First-principles data

Al2O3 on 4H-SiC(0001), O atom (bonded to 3 Al at 1.76 to 1.94 Å; 5.4 Å from the defect's centre; 2.9 Å into the amorphous Al2O3 from the interface at the Si face (0001) of 4H-SiC) at interstitial H (charge +1; 4.0 Å into the amorphous Al2O3 from the interface at the Si face (0001) of 4H-SiC) in a stack | hybrid DFT (HSE06) (remark: one small model of the interface) | oxygen partial atomic charge (IAO scheme, ground state): -0.89 e
SiO<sub>2</sub> on the polar planes of GaN, O atom (bonded to 1 Si at 1.60 Å and 1 Ga at 1.82 Å with an angle of 126°; 2.5 Å from the defect's centre; 0.9 Å into the amorphous SiO2 from the interface at the Ga face (0001) of GaN) at a Ga dangling bond (backed by three N) with added OH (charge 0; 0.4 Å into the amorphous SiO2 from the interface at the Ga face (0001) of GaN) in a stack | hybrid DFT (HSE06) (remark: one small model of the interface) | oxygen partial atomic charge (IAO scheme, ground state): -0.88 e